With DFT-PBEsol, we obtain for tetragonal In₂PAs in P4̄m2, #115 (+0.8% equibiaxial strain in (110)) a strain normal to the (110) plane of -0.884 %.

Calculations on tetragonal lutetium nickel borocarbide (LuNi₂B₂C) in I4/mmm, #139 (+0.5% equibiaxial strain in (110)) with DFT-PBE yield a strain normal to the (110) plane of -0.296 %.

Calculations on tetragonal Fe₄SbAs in P4mm, #99 (-1.2% equibiaxial strain in (110)) with DFT-PBEsol yield a strain normal to the (110) plane of 1.233 %.

Calculations on tetragonal Ti₂CuZnSi₄ in P4̄m2, #115 (+1.2% equibiaxial strain in (110)) with DFT-PBEsol yield a strain normal to the (110) plane of -0.455 %.

With DFT-PBEsol, we obtain for CuAu-ordered GaAlN₂ (+1.5% equibiaxial strain in (110)) a strain normal to the (110) plane of -1.679 %.

Calculations on tetragonal GeSi₅ in I4̄m2, #119 (-1.5% equibiaxial strain in (110)) with DFT-PBEsol yield a strain normal to the (110) plane of 1.184 %.

Calculations on alpha-molybdenum disilicide in I4/mmm, #139 (-1% equibiaxial strain in (110)) with DFT-PBE yield a strain normal to the (110) plane of 0.346 %.

Calculations on I-AuBr in I41/amd (-1% biaxial strain in the (110) plane) with PBE+D3(BJ) yield a strain normal to the (110) plane of 1.906 %.

Calculations on stannite copper manganese tin sulfide in I4̄2m, #121 (+2% equibiaxial strain in (110)) with DFT-PBEsol yield a strain normal to the (110) plane of -1.754 %.

Calculations on tetragonal strontium iron niobate (Sr₂FeNbO₆) in P4/mmm, #123 (+1.5% equibiaxial strain in (110)) with DFT-r2SCAN yield a strain normal to the (110) plane of -1.036 %.

With DFT (LDA), we obtain for W3MoO12 in P4/mmm (-2% biaxial strain in the (110) plane) a strain normal to the (110) plane of 1.611 %.

Calculations on tetragonal LaRu₂P₂ in I4/mmm, #139 (+1.2% equibiaxial strain in (110)) with DFT-r2SCAN yield a strain normal to the (110) plane of -0.475 %.

With DFT-PBEsol, we obtain for SnPbGe2 in P-4m2 (-1.5% biaxial strain in the (110) plane) a strain normal to the (110) plane of 1.491 %.

With DFT-PBEsol, we obtain for tetragonal hafnia (HfO₂) in P4₂/nmc, #137 (-1% equibiaxial strain in (110)) a strain normal to the (110) plane of 0.402 %.

With DFT-PBE, we obtain for tetragonal Na₂NiCoAs₂ in P4̄m2, #115 (-1.5% equibiaxial strain in (110)) a strain normal to the (110) plane of 0.855 %.

With DFT-PBEsol, we obtain for tetragonal Mo₅RuAl₂ in P4̄m2, #115 (-0.8% equibiaxial strain in (110)) a strain normal to the (110) plane of 0.648 %.